Simulation summary

bare (001) surface of C54-TiSi2, surface Si atom (bonded to 4 Ti, and to Si of the adsorbate; 0.1 Å above the adsorbate-free surface's top heavy atom) beside reacted SiHMe3 (split into C3H9Si (on Si and Ti) and H (on Si and Ti)), coverage = 0.64/nm2 by r2SCAN+rVV10 (remark: the thin slab distorts; the surface is metastable, as it has a lower form; other products may be lower) → shortest bond length Si-Ti 2.60 Å, longest bond length Si-Ti 2.82 Å, bond length Si-Si (to the adsorbate) 2.38 Å